DFT results

Compound  Space group  System  Method  Remark  Result
hydroxylated monoclinic HfO2(-111), with 2.3 terminal OH and 2.3 bridging OH per nm²  -  Hf atom (in C16H41HfN4; bonded to 4 N, and to O of the surface) of reacted Hf(NEt2)4 (turned into C16H41HfN4 (with H from the slab, on O)), coverage 0.57 per nm²  r2SCAN on r2SCAN+rVV10 geometries  other products may be lower  net Bader charge of the hafnium atom in the ground state 2.42 e; Hf Bader charge (core-hole state, incl. hole charge) 2.43 e; gain in QTAIM electron population of the adsorbate due to the core hole (exaggerates the charge transfer) 0.24
TaN(001)/m-HfO$_2$(001)/TaN(001) stack  -  Hf atom (bonded to 1 H at 1.97 Å and 5 O at 1.99 to 2.26 Å; bonded to the added H; 3.2 Å into the monoclinic HfO2(001) from the electrode's outer plane) at interstitial H (1.8 Å into the monoclinic HfO2(001) from the electrode's outer plane) in a stack  r2SCAN  one small model of the interface; the stack has a lower, rebuilt form  ground-state net Bader charge on the hafnium atom 2.64 e; electron accumulation on the atom upon its core ionization, counted over bands within approx. 1 eV of the Fermi level 0.80
TiSi$_2$  Cmcm  substitutional Hf on the Si site (HfSi), lowest-energy inequivalent site  r2SCAN  -  QTAIM atomic charge q(Hf) 0.91 e; local magnetic moment on Hf 0 μB; relaxation volume 13.2 Å^3; minimum Hf-Si distance 2.67 Å; minimum Hf-Ti distance 2.71 Å
HfZrO4  Pc  C on O's site next to Y on Zr's site, polar orthorhombic phase, Hf and Zr in alternate (001) planes, charge +1, on the O site with 2 Zr at 2.04 to 2.16 Å and 1 Hf at 2.13 Å  r2SCAN  -  QTAIM charge of a single Hf atom 2.9 Å away from the defect centre 2.60 e; QTAIM charge of a single O atom 2.9 Å away from the defect centre -1.35 e; QTAIM charge of a single O atom 3.0 Å away from the defect centre -1.35 e; QTAIM charge of a single Zr atom 3.0 Å away from the defect centre 2.63 e; 3-atom average of the O net atomic charge (Bader) at 3.2 Å from the defect center -1.34 e; QTAIM charge of a single O atom 3.3 Å away from the defect centre -1.33 e
Ta$_5$N$_6$  P6$_3$/mcm  Hf diffusing interstitially  r2SCAN  -  net Bader charge of the Hf atom in the transition state 2.14 e; magnetic moment of Hf at the transition state 0 μB; relaxation volume at the saddle point 16.1 Å^3; shortest Hf-N interatomic distance at the saddle point 1.99 Å
VN  P$\bar{6}$m2  Hf diffusion by exchange with a vacancy, on the V sublattice, in a pair with one V vacancy  r2SCAN  a structure wasn't relaxed in its final electronic state  Q$_{Bader}$(Hf), lowest-energy state 2.03 e; magnetic moment of the hafnium atom in the minimum-energy configuration 0 μB; relaxation volume Ω$_{rel}$ of the lowest-energy state 4.9 Å^3; shortest Hf-N distance in the lowest-energy state 2.09 Å
bixbyite In2O3  Ia-3  Hf on In's site next to Zn on In's site, charge 0, on the In site with 6 O at 2.13 to 2.23 Å and the In site with 6 O at 2.18 Å, atom: Hf with 6 O at 2.03 to 2.19 Å, part of the defect  r2SCAN  -  net Bader charge on Hf in the ground state 2.63 e
beta-Ga2O3  C2/m  Be on Ga's site next to Hf on Ga's site, charge 0, on the Ga site with 6 O at 1.94 to 2.08 Å and the Ga site with 4 O at 1.84 to 1.87 Å, atom: Hf with 6 O at 1.97 to 2.25 Å, part of the defect  r2SCAN  -  net Bader charge on Hf in the ground state 2.63 e